Simulation summary

r2SCAN meta-GGA predicts that W₄CoB in #97 has a density of 16.88 g/cm³, an energy above competing phases of 152 meV/atom, a cohesive energy of 7.16 eV/atom and a states at Fermi level of 0.56 per eV per atom.
r2SCAN meta-GGA gives CoMnRhS₄ in #74 a density of 4.82 g/cm³, an energy above competing phases of 10 meV/atom and a cohesive energy of 4.32 eV/atom.
Experiment gives TlOH (phase not stated) a density of 7.44 g/cm³ (298 K). rev-vdW-DF2 gives TlOH in #166 a density of 6.71 g/cm³ and an energy above competing phases of 42 meV/atom.
r²SCAN+rVV10 predicts that LuCrSe₃ in #70 has a density of 6.55 g/cm³, an energy above competing phases of 26 meV/atom and a cohesive energy of 4.73 eV/atom.
As measured, Ca3Cr2Si3O12 (Ia-3d) has a density of 3.9 g/cm³ (uvarovite, 298 K). r²SCAN+U predicts that Ca₃Cr₂Si₃O₁₂ in #230 has a density of 3.84 g/cm³ and an energy above competing phases of -31 meV/atom.
r2SCAN meta-GGA predicts that Na₂CoO₂ in #62 has a density of 3.34 g/cm³ and a cohesive energy of 3.85 eV/atom.
r2SCAN meta-GGA predicts that Lu₂FeS₄ in #141 has a density of 5.64 g/cm³, an energy above competing phases of 52 meV/atom and a cohesive energy of 5.36 eV/atom.
When Be2B (Fm-3m) is measured, the density is 1.89 g/cm³ (theoretical density). r2SCAN meta-GGA gives antifluorite Be₂B a density of 2.01 g/cm³, a cohesive energy of 4.54 eV/atom and a states at Fermi level of 0.24 per eV per atom.
r²SCAN+U predicts that LuVO3 in Fddd has a density of 7.25 g/cm³ and an energy above competing phases of 96 meV/atom.
r²SCAN+U predicts that MnO₃ in #221 (spin-unpolarized) has a density of 3.86 g/cm³ and a states at Fermi level of 0.854 per eV per atom.
r²SCAN+rVV10 gives Mg₂MnC₂ in #164 a density of 3.38 g/cm³, an energy above competing phases of 373 meV/atom, a cohesive energy of 4.16 eV/atom and a states at Fermi level of 0.28 per eV per atom.
DFT (PBE) gives KTaF6 in Fm-3m a density of 2.82 g/cm³, an energy above competing phases of -70 meV/atom and a cohesive energy of 5.29 eV/atom.
r²SCAN+rVV10 predicts that KMgInSb2 in Pnma has a density of 4.32 g/cm³, an energy above competing phases of 28 meV/atom and a cohesive energy of 2.69 eV/atom.
r2SCAN meta-GGA predicts that Sr₄MgRe₂O₁₂ in #166 has a density of 6.58 g/cm³ and a cohesive energy of 5.72 eV/atom.
r2SCAN meta-GGA gives LiLuO₂ in #62 a density of 7.62 g/cm³, an energy above competing phases of -27 meV/atom and a cohesive energy of 6.08 eV/atom.
r²SCAN+rVV10 predicts that LiMn₂AsTe in #129 has a density of 4.79 g/cm³ and a cohesive energy of 3.46 eV/atom.
r2SCAN meta-GGA predicts that KTiAs in #129 has a density of 2.73 g/cm³, an energy above competing phases of 87 meV/atom, a cohesive energy of 3.51 eV/atom and a states at Fermi level of 0.69 per eV per atom.
r2SCAN meta-GGA predicts that TaNi₂ in #227 (spin-unpolarized) has a density of 13.09 g/cm³, a cohesive energy of 5.97 eV/atom and a states at Fermi level of 1.516 per eV per atom.
Experiment gives MnO (Fm-3m) a density of 5.44 g/cm³ (given as specific gravity) and a cohesive energy of 915.1 kJ/mol (enthalpy of atomisation at 298 K). r²SCAN+rVV10 predicts that wurtzite MnO in P63mc has a density of 4.64 g/cm³, an energy above competing phases of 8 meV/atom and a cohesive energy of 5.08 eV/atom.
r2SCAN meta-GGA predicts that Fe₂As in #129 has a density of 7.39 g/cm³, a cohesive energy of 4.10 eV/atom and a states at Fermi level of 0.43 per eV per atom.
r²SCAN+U gives Ba₃Fe₄WO₁₂ in #149 a density of 4.75 g/cm³.
Measurements on NdCrO3 (Pnma) find a density of 7.088 g/cm³ (perovskite, from unit-cell volume). r²SCAN+U predicts that orthorhombic NdCrO₃ has a density of 7.02 g/cm³ and an energy above competing phases of -118 meV/atom.
r2SCAN meta-GGA gives TaVC₂ in #123 a density of 10.35 g/cm³, an energy above competing phases of 66 meV/atom and a states at Fermi level of 0.34 per eV per atom.
r2SCAN meta-GGA gives NaLuPb in #194 a density of 8.52 g/cm³, a cohesive energy of 3.14 eV/atom and a states at Fermi level of 0.075 per eV per atom.